| compound | system | functional | remark | energy relative to the bulk rutile (P42/mnm) phase and free H2O at 0 K [meV per cation] |
|---|---|---|---|---|
| freestanding rutile-type GeO2 (P42/mnm) nanosheet with (001) faces and a thickness of 10 cation layers | 2×2 cell, with 8 H2O taken up on each face per 78 Å² cell | PBEsol on r²SCAN+rVV10 geometries | not checked against measurements | -135.9 |